the ligand substitution [Ni(C2H8N2)2(H2O)2]²⁺ + C2H8N2 ⇄ [Ni(C2H8N2)3]²⁺ + 2 H2O in aqueous medium (ligand, in any protonation state: ethylenediamine) was studied in ωB97M-V/SMD//B3LYP-D4 with 12 explicit outer waters (remark: this method missed its lab check; the method's mean absolute error on like measurements is 2.5 log units; a structure keeps a stray imaginary mode), where its log10 of the complex formation constant at 25 °C equals 4.6 and its standard Gibbs free energy of reaction at 25 °C equals -26.4 kJ/mol.
Within PBE0-D3(BJ)/SMD//B3LYP-D4 with 12 explicit outer waters, the reaction of [Cr(NH2OH)(H2O)5]³⁺ with NH2OH in water to yield [Cr(NH2OH)2(H2O)4]³⁺ and H2O (ligand, in any protonation state: hydroxylamine) (remark: the same calculation in ωB97M-V/SMD missed its lab check; the method's mean absolute error on like measurements is 3.3 log units) is found to have a log10 of the complex formation constant at 25 °C of 5.7.